V_C near the polar-face nitrided SiO$_2$–4H-SiC interface (3.2 Å into the 4H-SiC from interface 2, the C face, (000-1), of 4H-SiC against nitrided SiO2, at a site bonded to 4 Si) was studied in HSE06 (remark: one site in one model; includes a wider rearrangement of the stack; the carrier is trapped on other atoms nearby; involves a charge that breaks a bond of the interface's own; this method missed its lab check), where its (0/-1) charge transition level above the a-SiO$_2$ VBM equals 4.79 eV and its trap depth below the conduction band of amorphous SiO$_2$, 0/-1 transition equals 2.69 eV.